DFT results

At the the Wannier-Mott model (on r2SCAN's masses and permittivity) level, Cd2AsCl2 (C2/m) shows a Wannier-Mott exciton radius of 9.7 Å and a Wannier-Mott exciton binding energy of 0.143 eV.
At the r2SCAN+rVV10, averaged at 300 K level, InGa2AsP2 (C2) shows an average hole effective mass of 0.43 mₑ.
According to r2SCAN+rVV10, anti-Ruddlesden-Popper Sr4P2O (I4/mmm) has a volume per atom of 26.1 Å^3/atom.
According to r2SCAN, for the best-conducting or the mean polarisation, Cu14ZnB22O33 (Cm) (wavelength: 633, thickness: 10) has an energy of the lowest-lying plasmon mode for the most conducting or the mean polarization of 2.43 eV.